r2SCAN predicts that rock-salt ThC (Fm-3m) has a net moment of 0.00 μB per atom.